DFT results

r²SCAN + T-matrix and Boltzmann transport gives H_i in 4H-SiC (4H phase, 1 × 10^20 cm^-3 of defects with charge +1, ignoring scattering by free carriers, mean over crystal directions) (remark: this method missed its lab check on dopants that give free carriers; the defect's scattering is probably a little low; rough, as an atom is too loosely held to be harmonic) a lattice thermal conductivity κ_L at room temperature with the defect modeled as a massless force-constant perturbation of 231 W/m·K.
r²SCAN + T-matrix and Boltzmann transport gives a vacancy on the O sublattice of ZnInGaO4 (#160) (direction-averaged, ordered crystal model, O site in a 1 Ga/3 In coordination shell, defect charge q = +2, phonon-electron scattering omitted) (remark: this method missed its lab check on dopants that give free carriers; the defect's scattering is probably a little low; the real, disordered material conducts heat much less well; a lower structure may have been missed; this charge state may not be the stable one) a lattice contribution to the thermal conductivity at room temperature with 1 × 10¹⁷ defects per cm³ of 24.8 W/m·K, a lattice thermal conductivity (LTC) with 1 × 10^18 defects/cm^3 at room temperature of 24.7 W/m·K, a κ_L at room temperature with 1 × 10¹⁹ defects/cm³ of 24.1 W/m·K, a lattice thermal conductivity κ_L (300 K, 1e20 defects/cm³) of 20.7 W/m·K and a κ_lat(300 K) at a defect concentration of 1×10²¹ cm⁻³ of 12.8 W/m·K.
r²SCAN + T-matrix and Boltzmann transport gives Al-site vanadium in alpha-Al2O3 (q = -1, S = 3/2, n_def = 1×10²⁰ cm⁻³, without phonon–carrier scattering, orientational average) (remark: this method missed its lab check on dopants that give free carriers; the defect's scattering is probably a little low; leaves out scattering by the defect's spin or reorientation) a κ_L (300 K, defect IFC perturbation only) of 36.4 W/m·K.
PBEsol (partly with r²SCAN force constants) + T-matrix and Boltzmann transport gives Re_C in cubic diamond (C) (N_defect = 1e20 cm^-3, charge state -1, free-carrier scattering omitted) (remark: the same calculation in r2SCAN missed its lab check on dopants that give free carriers; from a small supercell, whose images affect the defect strongly) a 300 K lattice thermal conductivity with phonon MFPs boundary-limited to 20 nm of 63.0 W/m·K, a 300 K lattice thermal conductivity with phonon MFPs boundary-limited to 100 nm of 168 W/m·K and a 300 K lattice thermal conductivity with phonon MFPs boundary-limited to 1000 nm of 311 W/m·K.
PBEsol (partly with r²SCAN force constants) + T-matrix and Boltzmann transport gives W_Al in wurtzite AlN (q = +1, S = 2/2, without phonon–carrier scattering, n_def = 1×10²⁰ cm⁻³) (remark: the same calculation in r2SCAN missed its lab check on dopants that give free carriers; the defect's scattering is probably a little low; leaves out scattering by the defect's spin or reorientation) a κ_lat perpendicular to c at room temperature of 95.6 W/m·K and a phonon thermal conductivity parallel to the c-axis at room temperature of 100 W/m·K.
PBEsol (partly with r²SCAN force constants) + T-matrix and Boltzmann transport gives C_O in bixbyite In2O3 (charge state +4, off-site C (interstitial–vacancy-like), free-carrier scattering neglected, defect concentration 1×10²⁰ cm⁻³) (remark: the same calculation in r2SCAN missed its lab check on dopants that give free carriers; the change in the bonds probably reaches beyond the atoms calculated; rough, as an atom is too loosely held to be harmonic) a lattice thermal conductivity at room temperature with defect scattering from the mass difference only of 12.8 W/m·K.
PBEsol (partly with r²SCAN force constants) + T-matrix and Boltzmann transport gives Nb on Mg's site in MgO (Fm-3m) (charge +3, no free-carrier scattering, 1e20 defects/cm³) (remark: the same calculation in r2SCAN missed its lab check on dopants that give free carriers) a lattice thermal conductivity at room temperature with defect scattering from the mass difference only of 44.7 W/m·K.
PBEsol (partly with r²SCAN force constants) + T-matrix and Boltzmann transport predicts that I_As in zinc-blende GaAs (defect charge +2, carrier-phonon scattering not included) (remark: the same calculation in r2SCAN missed its lab check on dopants that give free carriers; the defect's scattering is probably a little low) has a lattice contribution to the thermal conductivity at room temperature with 1 × 10¹⁷ defects per cm³ of 35.9 W/m·K, a lattice thermal conductivity (LTC) with 1 × 10^18 defects/cm^3 at room temperature of 35.4 W/m·K, a κ_L at room temperature with 1 × 10¹⁹ defects/cm³ of 31.8 W/m·K, a lattice thermal conductivity κ_L (300 K, 1e20 defects/cm³) of 20.1 W/m·K and a κ_lat(300 K) at a defect concentration of 1×10²¹ cm⁻³ of 8.47 W/m·K.
HSE06 (partly with r²SCAN force constants) + T-matrix and Boltzmann transport gives a vacancy on the Sn sublattice of rutile SnO2 (#136) (direction-averaged, defect charge -4, carrier-phonon scattering not included) (remark: the same calculation in r2SCAN missed its lab check on dopants that give free carriers; the defect's scattering is probably a little low; the change in the bonds probably reaches beyond the atoms calculated; a lower structure may have been missed; this charge state may not be the stable one) a lattice contribution to the thermal conductivity at room temperature with 1 × 10¹⁷ defects per cm³ of 47.6 W/m·K, a lattice thermal conductivity (LTC) with 1 × 10^18 defects/cm^3 at room temperature of 47.1 W/m·K, a κ_L at room temperature with 1 × 10¹⁹ defects/cm³ of 42.2 W/m·K, a lattice thermal conductivity κ_L (300 K, 1e20 defects/cm³) of 24.8 W/m·K and a κ_lat(300 K) at a defect concentration of 1×10²¹ cm⁻³ of 8.80 W/m·K.
r²SCAN + T-matrix and Boltzmann transport gives Se_P in zinc-blende InP (defect charge +1, carrier-phonon scattering not included) (remark: this method missed its lab check on dopants that give free carriers; the defect's scattering is probably a little low) a lattice contribution to the thermal conductivity at room temperature with 1 × 10¹⁷ defects per cm³ of 64.1 W/m·K, a lattice thermal conductivity (LTC) with 1 × 10^18 defects/cm^3 at room temperature of 63.0 W/m·K, a κ_L at room temperature with 1 × 10¹⁹ defects/cm³ of 55.3 W/m·K, a lattice thermal conductivity κ_L (300 K, 1e20 defects/cm³) of 34.3 W/m·K and a κ_lat(300 K) at a defect concentration of 1×10²¹ cm⁻³ of 15.9 W/m·K.
r²SCAN + T-matrix and Boltzmann transport gives Zn_Ga in beta-Ga2O3 (#12) (tetrahedral Ga position, defect charge -1, defect conc. 1E20/cm³, carrier–phonon scattering omitted, directional avg.) (remark: this method missed its lab check on dopants that give free carriers) a lattice thermal conductivity at room temperature with defect scattering from the mass difference only of 18.7 W/m·K.
HSE06 (partly with r²SCAN force constants) + T-matrix and Boltzmann transport predicts that Ga on Si's site in β-Si3N4 (P63/m) (charge -1, no free-carrier scattering, 1e20 defects/cm³, averaged over directions) (remark: the same calculation in r2SCAN missed its lab check on dopants that give free carriers; the defect's scattering is probably a little low; this method makes the pure crystal's conductivity far too high) has a κ_L (300 K, defect IFC perturbation only) of 144 W/m·K.